DFT results

Formula  Case  Method  Remark  Result
reaction Ru(dmbd)(CO)3* + O* → Ru(CO)3* + CH3C(CH2)C(CH2)(CH3)O* on Ru(10-11)  dmbd: 2,3-dimethylbutadiene  r²SCAN+rVV10//rev-vdW-DF2  this method puts whole depositions too far uphill; a ligand is bound by another atom than usual  Δ$_{r}$E for separately adsorbed species 0.85 eV
reaction Ni(tmeda)Cl2* + SiH3* → Ni(tmeda)Cl* + SiH3Cl* on Si-terminated NiSi2(111)  tmeda: tetramethylethylenediamine  rev-vdW-DF2  this method puts whole depositions too far uphill  Δ$_{r}$E for separately adsorbed species -0.88 eV
organosilicate glass (SiCOH) with CH3/Si = 1/3 (Si$_{30}$C$_{10}$O$_{55}$H$_{30}$ model)  reaction Si-CH3 + HCl → Si-Cl + CH4 of one molecule with one Si-CH3 bond, at one 1.84 Å Si–C linkage selected for a low-energy final state, target Si bonded to 3 O and 1 C, leaving C to 3 H and 1 Si, with Si–C–X angles of 111°, 111° and 111°  PBE0-D3(BJ) on r²SCAN+rVV10 geometries  the same calculation in r2SCAN+rVV10 missed its lab check on reaction energies; the glass is a bond-switching model  net reaction energy (zero at infinitely separated molecule and glass, byproduct evolved as free gas, exothermic negative) -0.98 eV
amorphous sp²-bonded BN  reaction B-N + NH3 → B-NH2 + H-N of one molecule with one B-N bond, at one 1.48 Å bond picked for a low transition state, with the attacked B bonded to 3 N, and the leaving N to 3 B at angles of 102° and 143° to the bond  PBE0-D3(BJ) on r²SCAN+rVV10 geometries  the same calculation in r2SCAN+rVV10 missed its lab check on reaction energies; the glass is a bond-switching model; other bonds change too  ΔE$_{rxn}$ (vs. free molecule + empty glass, negative = favourable) -2.63 eV
clean TiN(100) surface  reaction Ru(dmbd)(CO)3 → Ru(CO)3* + dmbd* (Ru(dmbd)(CO)3 = tricarbonyl(2,3-dimethylbutadiene)ruthenium), lateral cell area: 1.16 nm²  r²SCAN+rVV10  not checked against measurements  energy change of reaction from isolated reactants to adsorbed products -2.65 eV
pristine Pt(111)  reaction MoCl5 → MoCl4* + Cl* at a full inhibitor layer of acetylacetone (enol) (bound by Hacac → C5H7O2* + ½ H2; 2.4 per nm²), lateral cell area: 1.67 nm²  optB88-vdW//r²SCAN+rVV10  not checked against measurements; a surface atom is drawn up, over an unknown barrier; the inhibitors move aside, over an unknown barrier  energy change of reaction from isolated reactants to adsorbed products 0.44 eV
formation of Rh(acac)* and CH$_{3}$C(O)CHC(CH$_{2}$)O* from the adsorbed acetylacetonato complex Rh(CH$_{3}$C(O)CHC(CH$_{2}$)O)(acac) on Rh(211)  acac: acetylacetonate  RPBE//rev-vdW-DF2  this method puts whole depositions too far uphill  Δ$_{r}$E for separately adsorbed species -0.36 eV
pristine Mo(110)  reaction Si(nPr)(OMe)3 → Si(nPr)(OMe)2* + OMe* (Si(nPr)(OMe)3 = trimethoxy(propyl)silane), lateral cell area: 1.12 nm²  rev-vdW-DF2//r²SCAN+rVV10  not checked against measurements  ΔE, separated reactants → adsorbed products, annealed surface -2.73 eV
TaI$_{3}$* dissociation to TaI$_{2}$* + I* over ε-TaN(10-11) with N termination  -  r²SCAN+rVV10//rev-vdW-DF2  this method puts whole depositions too far uphill  Δ$_{r}$E for separately adsorbed species -0.17 eV
amorphous SiO$_{2}$ with 4.1 OH/nm²  reaction O-H* + O-Si(nPr)(OMe)2* → (O)2Si(nPr)(OMe)* + MeOH (later ligand exchange; following O-H* + Si(nPr)(OMe)3 → O-Si(nPr)(OMe)2* + MeOH; the grafted Si is bonded to one O of the surface), 1.45 nm² slab cell  ωB97M-V//r²SCAN+rVV10  not checked against measurements; one patch of a glass that a learned potential made  reaction energy to the separated products 0.69 eV; pre-desorption reaction energy (to adsorbed products) 0.36 eV; E$_{des}$ (product) 0.33 eV
the reaction CH3NHCCH2* → CH2CNHCH2* + H* on Co(0001)  -  r²SCAN+rVV10//rev-vdW-DF2  not checked against measurements  Δ$_{r}$E for separately adsorbed species 0.04 eV
reaction Al(N(CH3)2)(CH3)* → Al(N(CH3)2)* + CH3* on Al-terminated γ-TiAl(110)  -  rev-vdW-DF2  this method puts whole depositions too far uphill  Δ$_{r}$E for separately adsorbed species 0.86 eV
dissociation of adsorbed AlH$_{2}$(N(CH$_{3}$)$_{2}$) into adsorbed AlH$_{2}$ and adsorbed N(CH$_{3}$)$_{2}$ on Al-terminated Al$_{3}$Ta(110)  -  rev-vdW-DF2  this method puts whole depositions too far uphill  Δ$_{r}$E for separately adsorbed species 0.56 eV
Si(111) with every top Si atom bearing a single H  etch step (*Si)2SiH2 + H(g) → (*Si)SiH3 + *Si• (H• breaking the Si-Si back bond; once the site has reacted with 1 H2), lateral cell area of 1.15 nm²  HSE06-D3(BJ)//r²SCAN+rVV10 with a CCSD(T) cluster correction  not checked against measurements  reaction energy with the separated reactants as the zero of energy -1.23 eV
reaction N2* → 2 N* on Sc/Si-terminated ScSi(010) (axes c < a < b)  -  optB88-vdW//rev-vdW-DF2  not checked against measurements  Δ$_{r}$E for separately adsorbed species -1.02 eV
W(110) with 8.0 F per nm² on its terrace  etch step *WO2F + *F → WO2F2(g) (the W is an adatom, and takes F from the terrace), 1.13 nm² cell  rev-vdW-DF2//r²SCAN+rVV10  not checked against measurements  reaction energy to the separated products 3.25 eV; energy change of the surface reaction up to the adsorbed products, without desorption 0.12 eV; reaction energy of the product desorption step 3.13 eV
reaction Ti(N(CH3)2)3(Cp)* → Ti(N(CH3)2)3* + (Cp)* on Si-terminated TiSi(210) (axes b < c < a)  -  rev-vdW-DF2  this method puts whole depositions too far uphill  Δ$_{r}$E for separately adsorbed species -1.64 eV
amorphous Al$_{2}$O$_{3}$ with 7.2 OH/nm²  reaction [C6H6N]* + Mo(NtBu)2(NMe2)2 → NMe2* + [C6H6N]Mo(NtBu)2(NMe2) (Mo(NtBu)2(NMe2)2 = bis(tert-butylimido)bis(dimethylamido)molybdenum) at a full inhibitor layer of aniline (bound by aniline + OH* → C6H6N* + H2O; 4.5 per nm²), lateral cell area: 1.11 nm²  r²SCAN+rVV10  not checked against measurements; a surface atom is drawn up, over an unknown barrier; one patch of a glass that a learned potential made; the slab has a lower form  reaction energy between isolated reactants and isolated products 3.65 eV
clean silicon (001) 2×1 surface with one phosphorus atom just beneath the site  reaction PH3(g) → PH2* + H* (dissociative adsorption) at the two atoms of one dimer (bare Si and bare Si), 2.36 nm² slab cell  RPBE//r²SCAN+rVV10  not checked against measurements  reaction energy with the separated reactants as the zero of energy, to the product -1.74 eV
bond-breaking step NH$_{3}$* → NH$_{2}$* + hydrogen adatom on iridium (111) with a preadsorbed NH density of 5.8 nm⁻²  simulation cell of 1.03 nm² in the surface plane  RPBE//rev-vdW-DF2  not checked against measurements  Δ$_{r}$E for separately adsorbed species 0.45 eV
the reaction SiHCH2CHCH2* → CH2CHCH2* + SiH* on Co/Si-terminated CoSi(100)  -  rev-vdW-DF2  not checked against measurements  Δ$_{r}$E for separately adsorbed species 0.33 eV
Al–Me-amd bond scission in Al(Me-amd)(C$_{2}$H$_{5}$)$_{2}$* to Al(C$_{2}$H$_{5}$)$_{2}$* + Me-amd* on the Al/Ir-terminated IrAl(110) slab  Me-amd: N,N'-dimethylacetamidinate  optB88-vdW//rev-vdW-DF2  this method puts whole depositions too far uphill  Δ$_{r}$E for separately adsorbed species 0.10 eV
the reaction Si3H8* → SiH3SiHSiH3* + H* on Si-terminated MnP-type RhSi(011) (axes b < a < c)  -  optB88-vdW//rev-vdW-DF2  not checked against measurements; an adsorbate has partly split  Δ$_{r}$E for separately adsorbed species -1.18 eV
amorphous Si$_{3}$N$_{4}$ with 4.3×10¹⁴ cm⁻² NH$_{2}$ and 4.3×10¹⁴ cm⁻² NH  reaction RuCpEt(CO)2 → Ru(C5H5)Et(CO)* + CO (RuCpEt(CO)2 = dicarbonyl(cyclopentadienyl)(ethyl)ruthenium) at a full inhibitor layer of acetic acid (bound by AcOH + NH2* → C2H3O2* + NH3; 4.3 per nm²), lateral cell area: 1.16 nm²  optB88-vdW//r²SCAN+rVV10  not checked against measurements; its edge-sharing tetrahedra may be unusually reactive; one patch of a glass that a learned potential made; the slab has a lower form  energy change of reaction from isolated reactants to adsorbed products 2.03 eV; reaction energy between isolated reactants and isolated products 2.08 eV